Simulation summary

Sr4As2ClBr (space group P2/m) | PET-OMAD-S (machine-learned potential) | enthalpy of formation -1.68 eV/atom
GaNiTi4N2 (space group P-6m2) | LDA (remark: doubtful: it includes the strain energy of another functional's geometry) | enthalpy of formation -1.37 eV/atom
Ag2PtMg6 (space group P-3m1) | PET-OMat-S (machine-learned potential) | enthalpy of formation -0.30 eV/atom
Al3Rh (space group P6_3/mmc) | OFR2 | enthalpy of formation -0.65 eV/atom
Sr2GeO4 (space group P21/c) | SevenNet-0+D3(BJ) (machine-learned potential) | enthalpy of formation -2.66 eV/atom
NaHF2 (space group Pnnm) | SevenNet-0 (machine-learned potential) | enthalpy of formation -2.25 eV/atom [experimental value: NaHF2 (R-3m): formation enthalpy -920.27 kJ/mol, or -2.3845 eV/atom (298 K)]
Sn2Cd2P3Sb (space group C2) | PET-MAD-S 1.6 (machine-learned potential) | enthalpy of formation -0.13 eV/atom
UAsS (space group P4/nmm) | PBEsol | enthalpy of formation -1.13 eV/atom